Calculated properties

Cs3BrI2 [P4/mmm] by DFT (LDA) -> calculated smallest direct gap 3.683 eV
trigonal Te [P3_121], (0001) surface plane, 7.9 Å film by PBE+D3(BJ) (remark: doubtful: it includes the strain energy of another functional's geometry) -> surface energy 0.83 J/m²